## solid Re(C12H21N2)O3 (C12H21N2 has SMILES Cc1c(C(C)(C)C)n[n-]c1C(C)(C)C), molecular crystal, space group P21/c, 4 formula units per primitive cell
r2SCAN+rVV10//rev-vdW-DF2 results
remark: the same calculation in rev-vdW-DF2 missed its lab check on differences between like compounds
static sublimation energy without vibrational contributions: 136.9 kJ mol⁻¹
enthalpy of sublimation at 298 K, estimated as the static sublimation energy minus 2RT: 131.9 kJ mol⁻¹

## reaction 2 CdI₂(s) = Cd₂I₄(g), layered structure, space group P3m1, 13 formula units per primitive cell
r2SCAN+rVV10//rev-vdW-DF2 results
remark: the same calculation in rev-vdW-DF2 missed its lab check on differences between like compounds
static sublimation energy without vibrational contributions: 218.8 kJ mol⁻¹
enthalpy of sublimation at 298 K, estimated as the static sublimation energy minus 2RT: 213.8 kJ mol⁻¹

## solid Ga(thd)3, molecular crystal, space group C2/c, 4 formula units per primitive cell, hypothetical packing copied from the Sc analogue, an ordered model of a disordered crystal
r2SCAN+rVV10//rev-vdW-DF2 results
remark: the same calculation in rev-vdW-DF2 missed its lab check on differences between like compounds
static sublimation energy without vibrational contributions: 155.8 kJ mol⁻¹
enthalpy of sublimation at 298 K, estimated as the static sublimation energy minus 2RT: 150.8 kJ mol⁻¹

## solid Sm(C4H14NSi2)3(thf)2 (C4H14NSi2 has SMILES C[SiH](C)[N-][SiH](C)C), molecular crystal, space group P21/c, 4 formula units per primitive cell
r2SCAN+rVV10//rev-vdW-DF2 results
remark: the same calculation in rev-vdW-DF2 missed its lab check on differences between like compounds
static sublimation energy without vibrational contributions: 170.4 kJ mol⁻¹
enthalpy of sublimation at 298 K, estimated as the static sublimation energy minus 2RT: 165.4 kJ mol⁻¹